Computed values

Ga13SbAs7P7 (21-31) (R3)
functional: r2SCAN
surface energy: 0.70 J/m^2

TbYPt6 (Fm-3m), (111) surface
functional: r2SCAN+rVV10
surface energy: 2.06 J/m^2

full-Heusler HfMnRh2 (110)
functional: r2SCAN
surface energy: 2.05 J/m^2

AgInZrSe2S2 (Imma), (110) surface
functional: r2SCAN
surface energy: 0.44 J/m^2

CsRbCd2BrCl5 (Pmc21), (001) surface
functional: r2SCAN+rVV10
surface energy: 0.33 J/m^2

SnTe5 (102) (P2/m)
functional: r2SCAN+rVV10
remark: perhaps lowered by a distortion
surface energy: 0.30 J/m^2

PbHg10RuSe4S8 (10-1) (P1)
functional: r2SCAN+rVV10
surface energy: 0.37 J/m^2

CaFe2Sb2(PO4)6 (R-3), (0001) surface
functional: r2SCAN+U
surface energy: 0.84 J/m^2